{"compound": "YCuS2", "space_group": "P21/c", "system": "neutral H interstitial, 32-atom cell, from the pure elements", "method": "r²SCAN+rVV10", "E_form [eV]": 1.3}
{"compound": "CaAsP2", "space_group": "P-1", "system": "neutral P vacancy (3-fold site), 32-atom cell, from the pure elements", "method": "r²SCAN-L", "remark": "doubtful: it includes the strain energy of another functional's geometry", "E_form [eV]": 1.8}
{"compound": "TiNb2Ru4Al", "space_group": "R-3m", "system": "neutral C in an interstitial position, 32-atom supercell, elemental reference states", "method": "DFT (r2SCAN)", "E_form [eV]": 0.5}
{"compound": "Pd2Cu3", "space_group": "C2/m", "system": "neutral O in an interstitial position, 30-atom supercell, Cu-rich conditions", "method": "SevenNet-l3i5 (machine-learned potential)", "E_form [eV]": -0.3}
{"compound": "Pb3CdSe3Te", "space_group": "R3m", "system": "neutral antisite Te on the Se sublattice (site 1 of 3), 32-atom supercell, elemental reference states", "method": "DFT-PBEsol", "E_form [eV]": 0.4}
{"compound": "Hf2TaS4Se2", "space_group": "P3m1", "system": "neutral S vacancy defect (site 2 of 4), 36-atom supercell, elemental reference states", "method": "hybrid DFT (HSE06)", "remark": "doubtful: it includes the strain energy of another functional's geometry", "E_form [eV]": 2.2}
{"compound": "ordered HfS0.25Se1.5Te0.25", "space_group": "Cm", "system": "neutral Hf vacancy defect (next to 2 S, 2 Se and 2 Te), 36-atom supercell, elemental reference states", "method": "rev-vdW-DF2", "remark": "doubtful: it includes the strain energy of another functional's geometry", "E_form [eV]": 5.9}
{"compound": "SnSi6CGe6", "space_group": "P1", "system": "neutral Si vacancy defect (site 3 of 6), 28-atom supercell, elemental reference states", "method": "DFT (r2SCAN)", "E_form [eV]": 1.4}
{"compound": "Pd2Ni12Ge7", "space_group": "P-6", "system": "neutral Ni-on-Ge antisite (site 1 of 3), 42-atom cell, from the pure elements", "method": "DFT (r2SCAN)", "E_form [eV]": 2.0}
{"compound": "BaAuIn2Ge", "space_group": "I4mm", "system": "neutral Au vacancy, 25-atom cell, from the pure elements", "method": "DFT-PBEsol", "E_form [eV]": 1.5}
{"compound": "Sr14CaMg", "space_group": "P4/mmm", "system": "neutral Sr vacancy defect (site 4 of 5), 32-atom supercell, elemental reference states", "method": "DFT-PBEsol", "E_form [eV]": 1.1}
{"compound": "ZrMoSeTe3", "space_group": "P3m1", "system": "neutral Mo vacancy, 24-atom cell, from the pure elements", "method": "DFT (r2SCAN)", "remark": "doubtful: it includes the strain energy of another functional's geometry", "E_form [eV]": 3.2}
{"compound": "Ba3SrTa2O9", "space_group": "P63/m", "system": "neutral antisite Sr on the Ta sublattice, 30-atom supercell, elemental reference states", "method": "DFT-PBEsol", "remark": "doubtful: the cell, or its vacuum, may be too small for this result", "E_form [eV]": 9.5}
{"compound": "α-GaF3", "system": "neutral H in an interstitial position, 32-atom supercell, F-rich conditions", "method": "DFT-PBEsol", "E_form [eV]": 2.1}
{"compound": "MgAs2O6", "space_group": "P-31m", "system": "neutral As vacancy, 27-atom cell, from the pure elements", "method": "MACE-MPA-0 (machine-learned potential)", "E_form [eV]": 10.9}
{"compound": "Nb2PtSi2", "space_group": "P4/mbm", "system": "neutral antisite Si on the Pt sublattice, 30-atom supercell, elemental reference states", "method": "optB86b-vdW", "remark": "doubtful: it includes the strain energy of another functional's geometry", "E_form [eV]": 2.2}